Computed values

[HSE06] In4Ga2Sb5P (C2): density of states within about 0.4 eV of the Fermi energy = 0.455 states/eV per atom, ΔH_mix relative to In₂GaSb₃ (C2/m) and In₂GaP₃ (C2/m) = -0.082 meV/atom
[r2SCAN] TaNbCo3Cu (Amm2): density of states within about 0.4 eV of the Fermi energy = 1.273 states/eV per atom
[HSEsol] Sr6AlInO2 (Fm-3m) (remark: doubtful: the cells may be in different spin or electronic states, so their differences needn't come from the stated change): density of states within about 0.4 eV of the Fermi energy = 0.553 states/eV per atom
[r2SCAN] HfZrVN₃(010) surface (Imm2, orthorhombic), 6.7 Å film: density of states within about 0.2 eV of the Fermi energy = 0.283 states/eV per atom, spin polarization near the Fermi level = 15.48 %, maximum local spin moment = 1.972 μB
[HSE12s] Sr2AgO2Br (R-3m), (11-20) surface, 6.0 Å film: E_vac − E_VBM = 4.86 eV
[SevenNet-0 (machine-learned potential)] MgHfTi₂O₇ (C2, monoclinic), neutral interstitial lithium atom, 33-atom cell, from the pure elements: formation energy E_f = -0.90 eV
[HSE06] V₈Cr(100) surface (I4/mmm, tetragonal), 8.8 Å film: density of states within about 0.2 eV of the Fermi energy = 0.718 states/eV per atom
[HSE06] Hf₄Ru₇Ge₆ (Im3̄m, cubic), niobium-on-hafnium substitution, 1 in 8: substitutional energy = 1.67 eV
[HSE06] Ti₃Ni₃GeSi₂, (101̄0) thin film, about 10 Å thick (on the ordered crystal's own axes), with Pb for the outermost Si: work function φ = 3.84 eV
[LDA] Zr₂Co₂Sn (Cmmm, orthorhombic): cell volume per atom = 16.5 A^3/atom
[PBEsol] NbIr (Pmma, orthorhombic), platinum-on-niobium substitution (site 2 of 2), 1 in 12: density of states within about 0.4 eV of the Fermi energy = 0.744 states/eV per atom
[optB88-vdW] Hf₄InSn (P4/mcc, tetragonal): density of states within about 0.4 eV of the Fermi energy = 0.762 states/eV per atom
[HSE06] V₄O₂H₇F (P1, triclinic): maximum local spin moment = 1.979 μB
[PBEsol] tungsten diarsenide (C2/m, monoclinic), iron-on-tungsten substitution, 1 in 12: density of states within about 0.4 eV of the Fermi energy = 0.409 states/eV per atom
[PBEsol] InNiF₆(101̄0) surface (R3̄, rhombohedral), 4.4 Å film: surface energy = 0.38 J/m²
[r2SCAN] TaWCo₄(101̄0) surface (P6₃mc, hexagonal), 4.0 Å film: work function φ = 4.28 eV
[PBEsol] Sr₂Ni₃ (P3̄m1, trigonal): computed electronic band gap = 0.00 eV
[PET-MAD-S 1.6 (machine-learned potential)] Mg₃RhGa₂ (Immm, orthorhombic) (remark: doubtful: it relaxed to a cell whose proportions differ from the given one's by over 8%): bulk elastic modulus = 67 GPa
[HSE06] Nb2RhAu2 (Immm): density of states within about 0.4 eV of the Fermi energy = 0.560 states/eV per atom
[PBEsol] Cr₅Al(101) surface (P4/mmm, tetragonal), 8.2 Å film (remark: doubtful): work function φ = 3.94 eV
[r2SCAN+SOC] Sc₂IrO₆ (P4₂/mnm, tetragonal): density of states within about 0.4 eV of the Fermi energy = 0.481 states/eV per atom
[PET-OMat-S (machine-learned potential)] TaCo5 (Cmmm), (100) surface, 3.6 Å film: surface energy = 2.60 J/m²
[SevenNet-l3i5 (machine-learned potential)] Sr₂Rh₂GeSi (P4mm, tetragonal), neutral strontium-site vacancy (next to 4 Rh and 4 Si), 24-atom cell, from the pure elements (remark: doubtful: it relaxed to a cell whose proportions differ from the given one's by over 8%): formation energy E_f = 1.47 eV
[WC] WSn₃S₄Se₄ (Cm, monoclinic), neutral selenium-site vacancy (site 3 of 3), 24-atom cell: density of states within about 0.4 eV of the Fermi energy = 0.386 states/eV per atom